{"compound": "fluorinated α-Al2O3(0001) with 10.2×10¹⁴ F/cm²", "system": "reaction Al* + F* + Hhfac(g) → Al(hfac)* + HF(g) at a top Al atom (originally bonded to 3 F and 3 O), in a rebuilt form of the surface, 1.37 nm² cell", "method": "RPBE//r²SCAN+rVV10", "remark": "not checked against measurements; the surface has many rebuilt forms, and lower ones may exist", "energy of reaction for ligand uptake [eV]": 0.04}
{"compound": "gas-phase dissociative ionization e⁻ + Cr(acac) → Cr + acac⁺ (rearranged) + 2 e⁻", "system": "acac: acetylacetonato", "method": "CCSD(T)//ωB97X-D3(BJ)", "remark": "not checked against measurements", "thermochemical threshold E_th(0 K) [eV]": 12.01}